Simulation summary

triclinic ordered Cd$_{0.5}$Zn$_{0.5}$Se$_{0.5}$Te$_{0.5}$ in P1, neutral missing Zn atom (v$_{\mathrm{Zn}}$) (site 2 of 4), supercell size: 32 atoms, reference: pure elements / PET-OMAD-S (machine-learned potential) / formation energy 2.48 eV
cubic Fe$_5$Al$_8$ in I-43m, Al-site Sb (Sb$_{\mathrm{Al}}$) (12-fold site), substitution level 1/16 / SevenNet-0 (machine-learned potential) / substitution energy 1.43 eV
cubic MoAl in Fd-3m, (001) surface plane, film 7.7 angstroms in thickness / r²SCAN / surface energy 2.53 J/m²
rhombohedral Co$_2$AgCu in R3m, (11-20) surface plane, film 5.2 angstroms in thickness / r2SCAN+rVV10 / density of states within about 0.2 eV of the Fermi level 0.602 states/eV per atom / spin polarisation near the Fermi level -44.34 % / largest spin moment on one atom 2.120 μB
monoclinic TiPt$_2$Zn$_2$ in C2/m, (001) surface plane, film 8.8 angstroms in thickness / HSE06 (remark: doubtful: it includes the strain energy of another functional's geometry) / surface energy 1.37 J/m²
monoclinic TiSn$_2$TaSe$_8$ in C2/m, neutral missing Se atom (v$_{\mathrm{Se}}$) (site 1 of 4), periodic cell with 24 atoms / rVV10 / density of states within about 0.4 eV of the Fermi level 0.446 states/eV per atom
La3Cu in Pnma, (100) surface, 7.0 Å film / r2SCAN+SOC / density of states within about 0.2 eV of the Fermi level 1.307 states/eV per atom
tetragonal Ba$_5$Ag in P4/mmm, Ag-site Pt (Pt$_{\mathrm{Ag}}$), substitution level 1/4 / r²SCAN / density of states within about 0.4 eV of the Fermi level 1.315 states/eV per atom
AgInSn3 in C2/m, (001) surface, 5.8 Å film / PBEsol (remark: doubtful) / density of states within about 0.2 eV of the Fermi level 0.420 states/eV per atom
trigonal ordered Rb$_{0.5}$K$_{2.5}$As in P3m1, (11-20) surface plane, film 14.4 angstroms in thickness / HSE06 / computed smallest direct gap 0.339 eV
Li2H6SO3 in Amm2 / HSE06+D3 / density 1.550 g/cm³ / mean distance to the nearest neighbour 1.244 Å / lattice constant a 3.994 Å / lattice constant b 6.513 Å / lattice constant c 8.238 Å / mean distance from O to its nearest neighbour 0.992 Å
CoSb2-type iridium pernitride, Ir-site Ta (Ta$_{\mathrm{Ir}}$), substitution level 1/12 / MACE-MPA-0 (machine-learned potential) (remark: doubtful) / substitution energy -2.62 eV